DFT results

Ta4W3Ru in Pmmm, #47, N_i (q = 0), 32-atom supercell, elemental reference states | r²SCAN | formation energy: -0.67 eV
Tl2CdGeSe4 in I-42m, #121, V_Tl (q = 0), 32-atom supercell, elemental reference states | r2SCAN+rVV10+SOC (remark: doubtful: it includes the strain energy of another functional's geometry) | formation energy: 1.48 eV
Mg2TiRh4In in P4/mmm, #123, V_In (q = 0), 32-atom supercell, elemental reference states | HSE06 (remark: doubtful: it includes the strain energy of another functional's geometry) | formation energy: 4.26 eV
Ba3WO5Cl2 in P21/m, #11, Cu_i (q = 0), 44-atom supercell, elemental reference states | HSE06 | formation energy: 3.24 eV
ScZnGaAl in Pmmm, #47, C_i (q = 0), 32-atom supercell, elemental reference states | PBEsol | formation energy: 1.01 eV
ZrPt2Si2 in P4/nmm, #129, Si_i (q = 0), 40-atom supercell, elemental reference states | MACE-MPA-0 (machine-learned potential) | formation energy: 2.74 eV
Rh3Pt in P63/mmc, #194, Rh_Pt (q = 0), Pt-rich limit, 24-atom supercell | HSE06 (remark: doubtful: it includes the strain energy of another functional's geometry) | formation energy: -0.13 eV
Y3Ir2In4 in P-6, #174, H_i (q = 0), 27-atom supercell, elemental reference states | MACE-MPA-0 (machine-learned potential) | formation energy: -0.42 eV
RhCoNi4Al6 in Pmm2, #25, Co_Al (q = 0) (next to 6 Al, 2 Co, 4 Ni and 2 Rh), 24-atom supercell, elemental reference states | PBEsol | formation energy: 1.80 eV
Y8C3NS4 in R-3m, #166, V_S (q = 0) (site 2 of 2), 32-atom supercell, elemental reference states | AM05 (remark: doubtful: it includes the strain energy of another functional's geometry) | formation energy: 4.68 eV
NaLiMnS2 in P1, #1, Li_Na (q = 0), 30-atom supercell, elemental reference states | MACE-MPA-0 (machine-learned potential) | formation energy: -0.04 eV
La2BiO5 in C2, neutral O interstitial, 32-atom cell, from the pure elements | r2SCAN+D3(BJ)-ATM (remark: doubtful: it includes the strain energy of another functional's geometry) | formation energy: -1.17 eV
RuCoAl2 in Pmm2, #25, V_Ru (q = 0) (next to 8 Al), 24-atom supercell, elemental reference states | PET-OMat-S (machine-learned potential) | formation energy: 1.36 eV
GaBP2 in Pm, neutral Li interstitial, 24-atom cell, from the pure elements | PBEsol | formation energy: 0.72 eV
MgRh6Si4 in P-6m2, #187, V_Rh (q = 0) (4-fold site), 33-atom supercell, elemental reference states | HSE06 (remark: doubtful: it includes the strain energy of another functional's geometry) | formation energy: 2.18 eV
Pt4S3Se4Te in Cm, #8, Se_S (q = 0) (site 1 of 3), 24-atom supercell, elemental reference states | HSE06 (remark: doubtful: it includes the strain energy of another functional's geometry) | formation energy: -0.19 eV
Zr3Nb2Ge3 in P63/mcm, #193, V_Ge (q = 0), 32-atom supercell, elemental reference states | r2SCAN+D3(BJ) | formation energy: 4.14 eV
YbCu4Al8 in Immm, #71, V_Al (q = 0) (14-fold site), 26-atom supercell, elemental reference states | r²SCAN | formation energy: 1.16 eV
Hf4TaNb3N8 in Pm, neutral Ta-on-Nb antisite (site 3 of 3), 32-atom cell, from the pure elements | HSE06 (remark: doubtful: it includes the strain energy of another functional's geometry) | formation energy: 0.12 eV
TiTa2VSi8 in C2, #5, Ti_Si (q = 0) (next to 2 Si, 4 Ta and 2 V), 36-atom supercell, elemental reference states | PET-OMAD-S (machine-learned potential) | formation energy: -0.10 eV
RuCu2O5 in C2/m, #12, Ru_Cu (q = 0) (4-fold site), 32-atom supercell, elemental reference states | PBEsol | formation energy: -0.47 eV
TaNb2W4Mo in Pmmm, #47, V_Mo (q = 0), 32-atom supercell, elemental reference states | PBEsol | formation energy: 3.77 eV
TaW3S3Se5 in P3m1, #156, H_i (q = 0), 36-atom supercell, elemental reference states | rev-vdW-DF2 | formation energy: -0.65 eV
Na2NiPbO4 in P2/m, #10, H_i (q = 0), 32-atom supercell, elemental reference states | PBEsol | formation energy: 0.11 eV